barium metasilicate (space group P2_1/c); HSE06; calculated least direct gap 6.49 eV
LaZn3As3 (space group Pnma); HSE06; calculated least direct gap 0.58 eV
Sr4Ti3Nb2O15 (space group R-3m); HSE06; calculated least direct gap 3.23 eV; density 5.09 g/cm³; energy above competing phases 29 meV/atom
RbNaPbO3 (space group Cmcm); HSEsol; calculated least direct gap 2.57 eV; density 5.85 g/cm³; energy above competing phases 40 meV/atom
SrZrN2 (space group R-3m); HSE06; calculated least direct gap 1.73 eV; calculated band gap with spin-orbit coupling 1.15 eV
KLi2As (space group Pmmn); HSE06; calculated least direct gap 1.37 eV; calculated band gap with spin-orbit coupling 1.36 eV
Ni5O8 (space group R-3m); r2SCAN+U; calculated least direct gap 1.35 eV
FeAs2O6 (space group P-31m); r2SCAN+U; calculated least direct gap 1.87 eV
LaBi2O4Br (space group P4/mmm); HSE06; calculated least direct gap 2.87 eV; calculated band gap with spin-orbit coupling 1.86 eV
potassium tetrathioantimonate (space group I-43m); HSE06; calculated least direct gap 3.50 eV
chalcopyrite zinc tin diphosphide (space group I-42d); HSE06; calculated least direct gap 1.68 eV [experimental value: band gap = 1.66 eV (chalcopyrite, at Γ)]
SbTeBr (space group Pnma); HSE06; calculated least direct gap 1.56 eV
V6O11 (space group P-1); HSE06; calculated least direct gap 1.25 eV; density 4.69 g/cm³; energy above competing phases 16 meV/atom
AgHg2AlTe4 (space group I-42m); HSE06; calculated least direct gap 0.97 eV; calculated band gap with spin-orbit coupling 0.70 eV
Rb2CN2 (space group C2/m); HSE06; calculated least direct gap 4.17 eV; calculated band gap with spin-orbit coupling 4.17 eV
CsPO3 (space group Pnma); HSE06; calculated least direct gap 6.59 eV; density 3.45 g/cm³; energy above competing phases -65 meV/atom